- CuZnBa₂ [P4/mmm, #123]: DFT (LDA) DOS within ~0.2 eV of EF 1.060 states/eV per atom
- SrBi2ZrO6 [R3], at 2 GPa: HSE12s calculated band gap 4.3 eV
- GaIn₃P₂As₂ [Amm2, #38], +1.12% shear strain between [100] and [010]: r²SCAN-L calculated lowest direct bandgap 0.241 eV
- Y4CNO2 [I4/mmm], on the lattice of Sc4CNO2: hybrid DFT (HSE06) DOS within ~0.2 eV of EF 0.132 states/eV per atom
- NaGaAs [C2/m], -3% biaxial strain in the (001) plane, other dimensions held: DFT (r2SCAN) lowest optical-branch frequency at the BZ center (negative for an imaginary mode) 81.02 cm^-1
- Ga₃AuBa [I4mm, #107]: DFT (LDA) enthalpy of formation -0.6 eV per atom
- ZnCd₄SeTe₄ [I-4m2, #119]: DFT (PBEsol) enthalpy of formation -0.4 eV per atom
- HgCd₅S₅Se [P3m1, #156]: DFT (PBEsol) mean atomic volume 25 Å³ per atom
- PbSnGe₁₀ [Cm, #8]: SOGGA calculated band gap 0.0 eV
- MgB₂C₂ [Pnnm, #58], +5.4% shear strain between [010] and [001]: DFT (PBEsol) static dielectric constant κ 13
- Rb₂SCl₄IBr [I4mm, #107]: DD-r²SCANH calculated band gap 3.1 eV
- RhV₂ [Fd-3m, #227], on the lattice of Fe2Rh: rSCAN DOS within ~0.2 eV of EF 0.489 states/eV per atom
- Mg₄Sr [I4/m, #87]: hybrid DFT (HSE06) enthalpy of formation 0.0 eV per atom
- HgLi₂SiSe₄ [I-42m, #121]: r²SCAN+SOC (remark: doubtful: it includes the strain energy of another functional's geometry) enthalpy of formation -0.8 eV per atom
- ZnCd₄S₄Te [I-4m2, #119]: PET-MAD-S 1.6 (machine-learned potential) (remark: without LO-TO splitting) highest optical phonon frequency at Γ 286 cm^-1
- AgK₂PO₄ [I-42m, #121]: DFT (r2SCAN) crystallographic density Dx 3.511 g/cc, avg. NN distance rNN 1.912 Å, lattice constant a 4.927 Å, cell parameter along the c axis 10.95 Å, avg. NN distance at the K site (4 neighbors) 2.572 Å
- InWO₄ [Cmmm, #65], +1% biaxial strain in the (001) plane: DFT (r2SCAN) DOS within ~0.2 eV of EF 0.175 states/eV per atom, E(ε) − E(0) 2.309 meV/atom, average in-plane stress (σxx + σyy)/2 (tensile > 0) 3.081 GPa
- Sn₄Cs₄BrCl₁₁ [Pm, #6]: hybrid DFT (HSE06) calculated band gap 3.8 eV
- MgTe [F-43m, #216]: DFT (PBEsol) Γ-point frequency of the computational cell's topmost phonon branch 280.7 cm^-1
- SnAgNaMgS₄ [I-4, #82]: DFT (PBEsol) static dielectric constant κ 8
- Mo₂WS₅Te [P3m1, #156]: SevenNet-l3i5+D3(BJ) (machine-learned potential) enthalpy of formation -0.8 eV per atom
- CaBaO₂ [P6₃/mmc, #194]: HISS C13 49.90 GPa, C33 202.0 GPa, C44 48.05 GPa, ν (Hill average) 0.272, polycrystalline longitudinal sound velocity 5.639 km s⁻¹, transverse acoustic velocity vT in polycrystalline form 3.158 km s⁻¹
- Al₂RhNi [R3m, #160]: DFT (PBEsol) C13 89.11 GPa, C33 334.6 GPa, C44 66.14 GPa, ν (Hill average) 0.293, polycrystalline longitudinal sound velocity 6.119 km s⁻¹, transverse acoustic velocity vT in polycrystalline form 3.309 km s⁻¹
- PdWTiHf [P4mm, #99], on the lattice of HfTiNbPd: DFT (PBEsol) bulk resistivity at room temperature 20 uOhm cm
- NaTaOCl4 [C2]: HSE06+D3(BJ) (remark: without LO-TO splitting) highest optical phonon frequency at Γ 557 cm^-1
- Al₂PAs [R-3m, #166]: DFT (LDA) DOS within ~0.2 eV of EF 0.315 states/eV per atom
- InGaB2N4 [I-42m], +1.6% uniaxial strain along [001]: PET-OMat-S (machine-learned potential) E(ε) − E(0) 2.376 meV/atom, uniaxial stress (+ tensile, − compressive) 5.204 GPa
- Cu₂Ni [I4/mmm, #139]: hybrid DFT (HSE06) mean atomic volume 11 Å³ per atom
- Ti₂Se [P6₃/mmc, #194], -3.6% biaxial strain in the (0001) plane, other dimensions held: DFT (PBEsol) lowest optical-branch frequency at the BZ center (negative for an imaginary mode) 99.95 cm^-1
- Cu₂TlKBr₃Cl [P1, #1]: DFT (PBEsol) mean atomic volume 29 Å³ per atom
- Zr6NiIn2 [P-62m]: DFT (r2SCAN) crystallographic density Dx 7.134 g/cc, avg. NN distance rNN 2.844 Å, lattice constant a 8.084 Å, cell parameter along the c axis 3.437 Å, avg. NN distance at the Ni site (6 neighbors) 2.621 Å
- TlYSe₂ [P6₃/mmc, #194]: optB88-vdW (remark: doubtful: it includes the strain energy of another functional's geometry) enthalpy of formation -1.6 eV per atom